Computed values

Formula & Space group & Case & Functional & Remark & Result \\
\hline
gas-phase ion-pair formation e⁻ + SeEtCl → SeCl⁻ + C2H5⁺ + e⁻ & - & - & r2SCAN-D4//ωB97X-D3(BJ) & not checked against measurements & thermodynamic energy threshold E$_{thr}$ at 0 K 8.34 eV \\
gaseous WCp(CO)(NO) & - & name: carbonyl(cyclopentadienyl)(nitrosyl)tungsten & r2SCAN-D4//ωB97X-D3(BJ) & a ground state's spin is unsure & singlet–triplet electronic energy gap (E$_{T}$ − E$_{S}$) 0.09 eV \\
gaseous RuF2Cl2 & - & name: dichlorodifluororuthenium & PBE0-D3(BJ)//ωB97X-D3(BJ) & not checked against measurements & anion vertical electron detachment energy (VEDE) 4.55 eV \\
nitrogen incorporated in place of oxygen in an amorphous In-Zn-O network (In-to-Zn ratio of 1 to 1) & - & at an O site originally bonded to Zn at 1.87 Å, Zn at 1.95 Å, In at 2.03 Å & r2SCAN meta-GGA & a learned potential made the glass; not checked against measurements, and a related check on crystals missed; one site in one model & trap level E$_{t}$ − E$_{v}$ (1+/1-) 0.71 eV \\
amorphous indium gallium zinc oxide with an atomic ratio of In:Ga:Zn = 2:1:2 & - & Zn atom (bonded to 4 O; 3.48 Å from the defect) at an O vacancy (charge +2; the missing O was bonded to 1 In, 1 Ga and 1 Zn; nearest metals Zn at 2.3 Å, Ga at 2.7 Å, In at 3.0 Å, In at 3.1 Å and Ga at 3.4 Å) & r2SCAN meta-GGA & such values missed their lab check; a learned potential made the glass & QCC C_Q for Zn-67 -23.5 MHz; quadrupolar asymmetry 0.21 \\
gaseous RuCpEt & - & name: (cyclopentadienyl)(ethyl)ruthenium & r2SCAN-D4//ωB97X-D3(BJ) & not checked against measurements & vertical ionization energy 6.67 eV; adiabatic ionization potential 6.40 eV; E(neutral) − E(anion) with both at the neutral equilibrium geometry 0.24 eV; adiabatic electron affinity E$_{ea}$ 0.50 eV; anion vertical electron detachment energy (VEDE) 0.64 eV \\
(Mg, Zr)-codoped w-AlN with Mg on 4.17% and Zr on 4.17% of cation sites & - & stress-free, one quasi-random Al44Mg2Zr2N48 cell & DFT (PBEsol) & - & c-axis longitudinal speed of sound under open-circuit conditions 10.13 km/s \\
alpha-Al2O3 & R-3c & As on Al's site, charge -1, spin 1/2, about C3 symmetry, nucleus: Al with 6 O at 1.89 to 1.95 Å, 3.11 Å from the atom with the most spin & DD-PBE0 on HSE06 geometries & - & ²⁷Al quadrupolar coupling constant 1.91 MHz; net spin within the atom's Voronoi cell -0.001 electrons \\
gaseous GeCl3(NSi2H6)⁺ & - & doublet, cation of: trichloro(disilylamino)germane & ωB97X-D3(BJ) & - & centre-to-ligand Ge–Cl distance 2.086 Å; germanium–nitrogen distance 1.913 Å; smallest Cl–Ge–Cl bond angle 114 °; largest Cl–Ge–Cl bond angle 115 °; Cl-Ge-N bond angle (min.) 103 °; maximum Cl–Ge–N valence angle 107 ° \\
complexation equilibrium [Cu(H$_{2}$O)$_{6}$]²⁺ + C$_{2}$O$_{4}$²⁻ ⇌ [Cu(C$_{2}$O$_{4}$)(H$_{2}$O)$_{4}$] + 2 H$_{2}$O in water & - & ligand, in any protonation state: oxalate & PBE0-D3(BJ)/SMD//B3LYP-D4 with no outer waters & the same calculation in ωB97M-V/SMD missed its lab check; the method's mean absolute error on like measurements is 8.8 log units & log stability constant (log₁₀ K) at 25 °C 18.7 \\
gas-phase dissociative ionization e⁻ + SiMe(OH) → SiMe + OH⁺ + 2 e⁻ & - & - & CCSD(T)//ωB97X-D3(BJ) & not checked against measurements & thermodynamic energy threshold E$_{thr}$ at 0 K 18.17 eV \\
MoI$_{4}$ (molybdenum tetraiodide) & Cmc2$_{1}$, no. 36 & - & optB88-vdW//rev-vdW-DF2 & open d shells are described poorly without a U; only collinear orders in a small cell were searched & total magnetic moment per formula unit 0.00 Bohr magnetons; largest local moment 0.91 Bohr magnetons \\
CH$_{2}$NH$_{2}$_ads → CHNH$_{2}$_ads + H_ads on silicon-terminated Mo$_{3}$Si(110) & - & - & rev-vdW-DF2 & not checked against measurements & ΔE$_{rxn}$ (species adsorbed separately) 0.48 eV \\
Y,Si-codoped polar orthorhombic (Pca2_1) HfO$_{2}$ with Y on 6.25% and Si on 3.12% of the cation sites and compensating vacancies on 1.56% of the O sites & - & stress-free, one quasi-random Hf29Y2SiO63 cell & r2SCAN meta-GGA & - & ⟨ε^S⟩, static relative permittivity 21.9; static dielectric tensor component ε$_{11}$ at fixed strain, with 1 along the long axis a 19.0; low-frequency dielectric constant along [010], clamped cell 23.5; κ along the polar axis c (static, fixed strain) 23.3 \\
HfZrO4 & Pc & Mg on Hf's site, polar orthorhombic phase, Hf and Zr in alternate (001) planes, charge -2, atom: Zr with 7 O at 1.98 to 2.28 Å, 3.6 Å from the defect & PBEsol ΔSCF on r2SCAN geometries & such values missed their lab check, which had only other elements & Zr 3d binding energy shift with respect to the pristine bulk -0.44 eV \\
free-standing (110) slab of monoclinic (P21/c) HfO$_{2}$ with 8 cation layers & - & at +1.5% biaxial strain, bare & HSE06 on r2SCAN+rVV10 geometries & not checked against measurements; the k-mesh can miss a band edge & electron affinity E$_{vac}$ − E$_{C}$ (bulk E$_{C}$, avg. of both faces) 1.19 eV \\
CuAl$_{2}$ (copper dialuminide) & I4/mcm, no. 140 & random distribution of interstitial hydrogen, 6.2 per 100 lattice sites, atoms at rest, averaged over directions & LDA + Kubo-Greenwood on PBEsol geometries & not checked against measurements & residual (zero-temperature) resistivity 10.8 μΩ-cm; ρ$_{res}$/c (c = defect concentration) 1.7 μΩ cm per % of sites \\
carbon atom replacing indium in a free-standing InSe monolayer & - & - & HSE06 hybrid DFT & such sites, shapes and spins missed their lab check & M$_{tot}$ (spin only, q = +1) 0.0 Bohr magnetons; C–Se bond length to the nearest neighbor (q = +1) 2.03 Å; C Bader charge, charge state +1 -0.68 e; M$_{tot}$ (spin only, q = 0) 1 Bohr magnetons; C–Se bond length to the nearest neighbor (q = 0) 1.93 Å; C Bader charge, charge state 0 -0.74 e \\
bare TiN(100) versus amorphous SiO$_{2}$ with 4.1 OH per nm² & - & initial uptake of MoOF4 after the inhibitor butanethiol (100 Pa; a layer with a one-molecule gap in each cell wherever it stays), precursor at 10 Pa & transition-state theory on optB88-vdW//r2SCAN+rVV10 (no better than guessing on published processes) & r2SCAN+rVV10 missed its lab check on sticking probabilities; first steps on ideal surfaces, not a film's selectivity; one patch of a glass that a learned potential made; the limits are for a further step that takes 1 s or no time; the slab has a lower form; this approach missed its lab check on selectivity; uptake on TiN(100) is rough & lower bound of log10 of the TiN(100)-to-SiO$_{2}$ uptake-rate ratio at 400 °C -3.3; lower bound of log10 of the TiN(100)-to-SiO$_{2}$ uptake-rate ratio at 550 °C -5.2; upper limit of log10 of the uptake rate on TiN(100) over that on SiO$_{2}$ at 400 °C 0.8; upper limit of log10 of the uptake rate on TiN(100) over that on SiO$_{2}$ at 550 °C 1.2 \\
clean (0001) surface of ruthenium & - & reaction [C4H7O]* + Ru(tmm)(CO)3 → [C4H7O]Ru(tmm)(CO)2* + CO (Ru(tmm)(CO)3 = tricarbonyl(trimethylenemethane)ruthenium) at a full inhibitor layer of butanal (bound by butanal → C4H7O* + ½ H2; 3.8 per nm²), less one molecule per cell,, 1.57 nm² cell & r2SCAN+rVV10 & not checked against measurements & E(adsorbed products) − E(separated reactants) -1.37 eV \\
Hf$_{0.5}$Zr$_{0.5}$O$_{2}$, tetragonal, S.G. P42/nmc, 6.25% of cation sites occupied by C & - & stress-free, one quasi-random Hf15Zr15C2O64 cell & HSE06 on r2SCAN+rVV10 geometries & not checked against measurements; the tetragonal cell is distorted, and is tetragonal only on average & highest occupied energy level vs. that of the polar Pca2_1 polymorph, aligned on the anions -0.20 eV; CBM relative to the polar Pca21 phase's CBM, anion-aligned 0.09 eV \\
Kr–Tc pair (neutral atoms, isolated) & - & lowest electronic state found, the interaction energy over the bare nuclei's repulsion & scalar-relativistic r2SCAN & not checked against measurements & interatomic screening function at 0.3 Å separation 0.129; interatomic screening function at 0.35 Å separation 0.101; interatomic screening function at 0.4 Å separation 0.0809; interatomic screening function at 0.45 Å separation 0.0657; interatomic screening function at 0.5 Å separation 0.0521; interatomic screening function at 0.6 Å separation 0.0340 \\
monoclinic ZrO2 & P21/c & vacancy of O next to a vacancy of O, charge +1, spin 1/2, on the O site with 4 Zr at a mean 2.21 Å and the O site with 3 Zr at a mean 2.09 Å, about C1 symmetry, nucleus: Zr with 6 O at 2.03 to 2.26 Å, with the most spin & r2SCAN on HSE06 geometries & - & net spin within the atom's Voronoi cell 0.260 electrons \\
cyclo[CH$_{2}$CH$_{2}$CHCHCH]* → CpH* + H* on Mo(111) & - & - & optB88-vdW//rev-vdW-DF2 & the same calculation in rev-vdW-DF2 missed its lab check & activation barrier relative to the adsorbed reactant 0.23 eV \\
the reaction HCl* + O* → OH* + Cl* on Al-terminated Al3Ta(110) & - & - & harmonic transition-state theory on RPBE//rev-vdW-DF2 & no saddle, as the path falls straight to the products & log10(k$_{f}$/s⁻¹) at 200 °C, per site at unit coverages 12.2; log10(k$_{f}$/s⁻¹) at 300 °C, per site at unit coverages 12.0; log10(k$_{f}$/s⁻¹) at 400 °C, per site at unit coverages 11.9; 300 °C reverse rate constant per site at unit coverages, log10(k/s⁻¹) 2.6 \\
the aqueous cleavage of the Si-Ge bond of Si(SiH3)2(OH)-GeH3 (a cluster model of SiGe) by OH⁻ & - & 3 further explicit waters, etchant at 1 mol/L, direct path with no adduct & LC-ωPBE-D3(BJ)/SMD//B3LYP-D4 & this method missed its lab check; the change with temperature is unreliable; ωB97M-V's barriers for Ge and SiGe are far above those from measured etch rates & log10 of the per-bond transition state theory rate in s⁻¹ at 80 °C in 1 M etchant 3.6 \\
hexagonal close-packed lead & - & averaged over orientations, single crystal with fully diffuse surfaces & PBEsol + a Boltzmann size-effect model & the phonons aren't converged; the lattice has imaginary phonons at 295 K in one or more functionals & ρ$_{film}$ (5 nm, 295 K) 23.0 μΩ-cm; ρ$_{film}$ (10 nm, 295 K) 18.8 μΩ-cm; ρ$_{film}$ (20 nm, 295 K) 16.6 μΩ-cm; ρ$_{film}$ (50 nm, 295 K) 15.3 μΩ-cm \\
2H-aluminum nitride & - & B on the Al site neighboring O on the N site, charge +1, Cs symmetry & RPBE at r2SCAN's lattice & - & ⟨d(B–N)⟩ over 3 N neighbors of the defect B 1.532 Å; ⟨d(O–Al)⟩ over 3 Al neighbors of the defect O 1.845 Å \\
the second transition state in the aqueous cleavage of the Si-O bond of Si(C2H5)(OH)2-OSiH3 (a cluster model of a low-k film or a silane's monolayer) by water (helped by H3PO4) & - & 3 further explicit waters, etchant at 1 mol/L, associative path; at this point: Si-O breaks and 2 H transfers & ωB97M-V/SMD//B3LYP-D4 & - & Wiberg bond index of the Si–O bond to the leaving group 0.36; partial charge on the central Si from IAO population analysis 1.77 e; leaving-oxygen IAO charge -0.86 e \\
Cl⁻ + GeOCl⁺ ion-pair channel of gas-phase GeOCl$_{2}$ under electron impact & - & - & PBE0-D3(BJ)//ωB97X-D3(BJ) & not checked against measurements & thermodynamic energy threshold E$_{thr}$ at 0 K 9.30 eV \\
Ge in place of one W atom in the top plane of the W(100) surface & - & - & r2SCAN+rVV10 on rescaled rev-vdW-DF2 geometries & the same calculation in rev-vdW-DF2 missed its lab check on pure metals & substitution energy of Ge for W relative to bulk Ge and bulk W -1.72 eV; segregation energy E$_{seg}$ with respect to the same type of site at a depth of 4.6 Å (negative if this site is favoured) -3.25 eV \\
polar o-ZrO$_{2}$ with 6.25% of the cations replaced by Sc and 1.56% of the O sites left vacant as compensation & - & (001) film at -3% biaxial strain, one quasi-random Zr30Sc2O63 cell, single domain, axis 1 the long one and 3 along the polarization as counted from fluorite & r2SCAN+rVV10 & - & clamped-ion elastic constant C33 445 GPa \\